third transition state in the aqueous cleavage of the Si-O bond of Si(C6H5)(OH)2-OSiH3 (a cluster model of a low-k film or a silane's monolayer) by H3PO4, 3 further explicit waters, etchant at 1 mol/L, associative path; at this point: Si-O breaks by ωB97M-V/SMD//B3LYP-D4 => WBI of the Si–O bond to the leaving group 0.19, IAO charge on the central Si atom 1.80 e, charge of the departing O atom in the intrinsic atomic orbital basis -0.87 e
lone Co adatom on the Sb-alloyed Cu(100) surface, with Sb in 25% of top-layer sites by RPBE (remark: the same calculation in r2SCAN+rVV10 missed its lab check on metal adatoms; the adatom is metastable, as it's lower once it enters or rearranges the surface; the added element's arrangement is assumed) => adatom adsorption energy, E_ads = E(slab+atom) − E(slab) − E(atom) -2.252 eV
reaction Rh(C2H4)2(Cp)* → Rh(cyclo[CCHCHCHCH])(C2H4)2* + H* on Rh(211) precovered with 11.2 H per nm², 1.78 nm² surface supercell by harmonic transition-state theory on r2SCAN+rVV10//rev-vdW-DF2 (remark: the same calculation in rev-vdW-DF2 missed its lab check on clean surfaces' barriers; the slab's lower magnetic state isn't used; may be too fast, as any rise to the separated fragments isn't counted) => log10 of the reactive sticking probability at 300 °C, assuming no blocking by the layer 0.0
non-crystalline In–Ga–Zn oxide with [In]:[Ga]:[Zn] = 2:1:2, O atom (bonded to 2 In and 1 Ga; 3.43 Å from the defect) at an O vacancy holding one H (charge +1; as H on metal; the missing O was bonded to 2 In and 1 Zn; nearest metals In at 2.1 Å, Zn at 2.5 Å, Zn at 2.6 Å, In at 2.7 Å and Zn at 3.2 Å) by r2SCAN (remark: not checked against measurements; a learned potential made the glass; without the cell's charged background, about 0.2 eV higher per unit of positive charge; with the core hole its sign may differ) => initial-state oxygen 1s core-electron binding energy minus its mean value in the film without defects 0.41 eV, ΔE_B(O 1s, initial state) with respect to the same site in the defect-free cell 0.00 eV
iodine transfer to the surface (AlI₃* → AlI₂* + I*) on θ-CuAl₂(001) with Al termination and an initial Cl adatom density of 8.2 nm⁻², 1.46 nm² surface supercell by r2SCAN+rVV10//rev-vdW-DF2 (remark: the same calculation in rev-vdW-DF2 missed its lab check on clean surfaces' barriers; the surface itself rearranges; the layer rearranges into a higher form than its reference, and a lower one may exist) => energy barrier for the surface reaction from the adsorbed initial state 1.06 eV
gas-phase dissociative electron attachment e⁻ + YCp2H → YCp2 + H⁻ by r2SCAN-D4//ωB97X-D3(BJ) (remark: not checked against measurements) => thermochemical reaction threshold ΔE(0 K) 2.40 eV
hydroxylated α-cristobalite SiO₂(101) (single silanols, 4.9 OH/nm²), band of the rock of CH3 bonded to two Al (the lower in wavenumber of 2 such; one mode per cell) at the reacting site after the step O-SiMe3* + Al2Me6 → O-Al2Me5* + SiMe4 (earlier: SiMe3(NMe2) binds at O-H and loses NMe2 as HNMe2), 1.6 nm² supercell by r2SCAN+rVV10 (remark: the product may have lower forms) => contrib. of named motion to band 73 %
gaseous triaz, name: the neutral radical of the 1,3-diisopropyltriazenido ligand by G0W0@ωB97X-D3(BJ)//ωB97X-D3(BJ) (remark: not checked against measurements) => ionisation energy of occupied level 1, counted from the highest, degenerate levels grouped 8.4 eV, ionisation energy of occupied level 2, counted from the highest, degenerate levels grouped 9.1 eV, ionisation energy of occupied level 3, counted from the highest, degenerate levels grouped 9.5 eV, ionisation energy of occupied level 4, counted from the highest, degenerate levels grouped 10.0 eV, ionisation energy of occupied level 5, counted from the highest, degenerate levels grouped 10.9 eV, ionisation energy of occupied level 6, counted from the highest, degenerate levels grouped 12.3 eV
a shorted capacitor of wurtzite AlN (0001) on Pt(111) and under Ti-ended TiN(111), 8 cation planes thick, fcc Pt and rock-salt TiN strained to fit the film, abrupt single-domain model, at the bottom electrode by PBEsol with a finer k-mesh on r2SCAN+rVV10 geometries (remark: the same calculation in r2SCAN+rVV10 missed its lab check; an electrode reconstructed; includes any change in the interface's bonding) => switching-induced shift of the electron injection barrier (P away from minus toward the electrode) -0.05 eV
reaction Ru(cymene)(chd)* → Ru(chd)* + cymene* on Ru(10-11), chd: 1,3-cyclohexadiene, cymene: p-cymene by optB88-vdW//rev-vdW-DF2 (remark: the same calculation in rev-vdW-DF2 missed its lab check; the program warned about an electronic state; the path may rise further; only an estimate, as no saddle converged) => energy barrier for the surface reaction from the adsorbed initial state 1.25 eV, transition-state energy relative to the gas-phase reactant -0.69 eV
ZrC (#225), tensile loading in the [110] direction, uniaxial stress state by RPBE (remark: not checked against measurements; in r2SCAN an instability sets in before the peak) => ε_eng at peak tensile stress 30 %
tetragonal PbTiO₃, Kᵢ center by HSE06 (remark: a lower state may be missing; this method missed its lab check on levels) => zero-phonon energy for hole capture at a centre of charge 0 2.75 eV, E_rel (h⁺ capture at q = 0) 0.76 eV, average phonon energy ⟨ħω⟩ for hole trapping at a defect of charge 0 78 meV, lower limit on the Huang–Rhys factor for hole capture by a center of charge 0 9.7, classical hole capture barrier (q = 0) 1.32 eV, photoluminescence peak energy for radiative recombination of a valence-band hole with the defect in charge state 0 1.99 eV